Calculated properties

PBE0-D3(BJ)//ωB97X-D3(BJ) gives gas-phase negative ion formation via e⁻ + CoH2Cl → CoH2 + Cl⁻ (remark: not checked against measurements; a ground state's spin is unsure; a species has a lower, rearranged form) a 0 K thermochemical threshold energy of -1.40 eV.

ωB97M-V//ωB97X-D3(BJ) predicts that the gas-phase dissociative electron attachment e⁻ + AlMe(NEtMe) → AlMe + NEtMe⁻ (remark: not checked against measurements) has a 0 K thermochemical threshold energy of 1.61 eV.

B2GP-PLYP-D3(BJ)//ωB97X-D3(BJ) gives dissociative electron ionisation of an isolated AsOI molecule giving neutral AsI, O⁺ and 2 outgoing electrons (remark: not checked against measurements) a 0 K thermochemical threshold energy of 18.66 eV.

B2GP-PLYP-D3(BJ)//ωB97X-D3(BJ) gives gas-phase Mo(CO)5⁺ production via e⁻ + Mo(C2H4)(CO)5 → Mo(CO)5⁺ + C2H4 + 2e⁻ (remark: not checked against measurements) a 0 K thermochemical threshold energy of 9.66 eV.

PBE0-D3(BJ)//ωB97X-D3(BJ) gives the gas-phase dissociative ionization e⁻ + InI → In⁺ + I + 2 e⁻ (remark: not checked against measurements) a 0 K thermochemical threshold energy of 9.06 eV.

ωB97M-V//ωB97X-D3(BJ) predicts that the gas-phase dissociative ionization e⁻ + ZrCl4(PMe3) → ZrCl3(PMe3) + Cl⁺ + 2 e⁻ (remark: not checked against measurements) has a 0 K thermochemical threshold energy of 17.63 eV.

r²SCAN-D4//ωB97X-D3(BJ) gives the gas-phase dissociative electron attachment e⁻ + Sn(CH2Ph)Cl3 → Sn(CH2Ph)Cl2 + Cl⁻ (remark: not checked against measurements) a 0 K thermochemical threshold energy of -0.05 eV.

CCSD(T)//ωB97X-D3(BJ) predicts that dissociative electron ionisation of an isolated CH3CHF2 molecule giving neutral CH3CHF, F⁺ and 2 outgoing electrons (parent molecule: 1,1-difluoroethane) has a 0 K thermochemical threshold energy of 22.50 eV.